- yttrium pentaphosphate (#15), (111̄)-oriented surface, O-terminated, with half a plane of O, 2 O and PO beneath, from the bulk band edges: DFT-HSE06 ionization potential 10.4 eV
- AlO₉V₃ (#15), Hᵢ defect: r²SCAN with HSE06 band edges trap level E_t − E_v (0/+) 2.74 eV, trap depth E_c − E_t (0/+) 1.15 eV
- calcium magnesium pyrophosphate (#2), (101)-oriented surface, terminated by 2 O, with Mg beneath: DFT-r2SCAN energy of filled surface states above the top of the valence band 0.40 eV, mean in-plane tensile surface stress 1.4 N/m
- germanium, N_Ge–P_Ge complex: DFT-HSE06 E_b for N_Ge⁻ + P_Ge⁺ → (N_Ge-P_Ge)⁰ (positive means attraction) 1.12 eV
- germanium monosulfide (#129), (103)-oriented surface, S-terminated, with Ge beneath: r²SCAN+rVV10 depth of empty surface states below the conduction band minimum 0.22 eV, mean in-plane tensile surface stress 1.6 N/m
- Ba₂FeO₆W (#71), V_Ba⁰ defect, Ba-rich chemical potentials: r²SCAN+U energy of formation 5.9 eV
- LiSe₂Tb (#166), Li_Tb defect: DFT-HSE06 (remark: further charges may be stable; 4f levels left out) trap level E_t − E_v (2-/0) 0.53 eV, trap depth E_c − E_t (2-/0) 1.77 eV
- I₂PuS₂ (#12): r²SCAN+rVV10 ΔE_hull 0.0 meV/atom, atomization energy per atom 3.68 eV per atom, density 5.45 g/cc, DFT+SOC formation energy -1.133 eV per atom
- aluminum nitride, Niᵢ defect: DD-RSH-CAM ZPL energy for hole capture by the +1 charge state 3.31 eV, relaxation energy E_rel (hole capture, initial charge +1) 1.09 eV, average phonon energy for hole capture in charge state +1 79 meV, lower limit of the Huang-Rhys parameter for hole capture at q = +1 13.7, ΔE_b (classical, nonradiative hole capture, q = +1) 1.14 eV, luminescence band maximum for radiative capture of a hole by the defect with charge +1 2.23 eV
- C₂H₂F₃KO₄S (#14): r²SCAN+rVV10 rigid-layer exfoliation energy 10.3 meV/Å², centre-to-centre layer separation in the crystal 11.04 Å, distance of closest approach between atoms of different layers 2.53 Å
- NiO₈Se₂Sr (#148), (112̄12)-oriented surface, terminated by O (out of SrNiSe₂O₆), with O, SrNiSe₂O₅ (out of SrNiSe₂O₆) and O beneath, from the bulk band edges: r²SCAN+U CBM depth below vacuum 4.4 eV
- zinc gallate (#74), Li_Zn defect, Δμ at the growth limit of lowest defect ΔH_f: r²SCAN with HSE06 band edges (remark: further charges may be stable) formation energy for E_F in the middle of the band gap 1.07 eV